First-principles data

compound & symmetry & theory & Debye temperature derived from elastic moduli [K] \\
\hline
K2TaBiO6 & Fm-3m, cubic & GGA-PBEsol & 529.2 \\
CsSnH & P21/m, monoclinic & vdW-DF-C09 & 125.4 \\
Ca4N2HI & R-3m & GGA-PBEsol & 410.1 \\
RbBrCl2 & R-3m, rhombohedral & r²SCAN & 150.8 \\
NbPtCu & P-6m2 & GGA-PBEsol & 346.1 \\
Zn5SeTe4 & R3m, rhombohedral & GGA-PBEsol & 231.7 \\
Y3CuPbS7 & P63 & GGA-PBEsol & 283.2 \\
MgTaIr2 & P4/mmm, tetragonal & GGA-PBEsol & 314.1 \\
InGa2BAs4 & Cm, monoclinic & GGA-PBEsol & 331.2 \\
LaSi5 & Immm, orthorhombic & PET-OMAD-S (machine-learned potential) & 453.9 \\
Tl2CdGeS4 & I-42m, tetragonal & GGA-PBEsol & 163.0 \\
Cs2GaF5 & P4/mmm, tetragonal & GGA-PBEsol & 215.3 \\